Computed values

With r²SCAN, we obtain for cubic LaCuAgIn (No. 216) a real part of the dielectric function at 633 nm of -12 and an imaginary part of the relative permittivity at 633 nm of 15.